DFT results

compound	system	functional	remark	quadrupole coupling C_Q of ¹⁷O [MHz]
amorphous InGaZnO4	O atom (bonded to 2 In, 1 Ga and 1 Zn; 3.25 Å from the defect) at interstitial H (charge +1; as a hydroxyl; nearest metals Ga at 2.5 Å, Zn at 2.5 Å, Zn at 2.7 Å, Ga at 2.7 Å and Ga at 2.8 Å)	LAK on r2SCAN geometries	such values missed their lab check; a learned potential made the glass; includes a lasting rearrangement of the glass	-2.27